We ran revTPSS on Pb2ZnSeTe2 (space group P3m1) and found that its CBM effective mass is 0.20 m₀.
When orthorhombic AlBAs$_2$ (space group Pmm2) is calculated with rev-vdW-DF2, the CBM effective mass is 0.40 m₀.
We ran rev-vdW-DF2 on rhombohedral SnZnS$_2$ (space group R3m) (cell parameters taken from SnZnSe$_2$) and found that its CBM effective mass is 0.41 m₀.
As measured, Si3N4 (amorphous) has an electron mass of 0.5 m_e (film, approximate value). When α-Si$_3$N$_4$ is calculated with GFN1-xTB (tight binding), the CBM effective mass is 0.88 m₀.
When high-temperature tetragonal NbPO$_5$ (shear strain of +6.75% between the [001] and [100] directions) is calculated with GGA-PBEsol, the CBM effective mass is 1.55 m₀.
We ran LDA on Pb6SSe2Te3 (space group C2/m) (remark: doubtful) and found that its CBM effective mass is 0.11 m₀.
When Sn2HfS6 (space group P-3m1) is calculated with PBE+D3(BJ), the CBM effective mass is 0.52 m₀.
When ordered InTe0.25Se0.25S0.5 (space group Pm, #6) is calculated with PBE+D3(BJ), the CBM effective mass is 0.26 m₀.
We ran GGA-PBE on Sr2HfTiO6 (space group Amm2) and found that its CBM effective mass is 2.27 m₀.
When cubic SrZrO$_3$ (external pressure of 5 GPa) is calculated with GGA-PBE, the CBM effective mass is 0.50 m₀.
Experiment gives unstrained SiC (phase not stated) an electron mass of 0.6 m_e (mean value). When hexagonal SiC (space group P6$_3$mc) ((0001) biaxial strain, ε = -1%) is calculated with GGA-PBEsol, the CBM effective mass is 0.41 m₀.
We ran vdW-DF-cx on trigonal ordered WS$_{1.25}$Se$_{0.75}$ (space group P3m1) ((0001) plane strained biaxially by -1.5%, remaining dimensions unchanged) and found that its CBM effective mass is 0.47 m₀.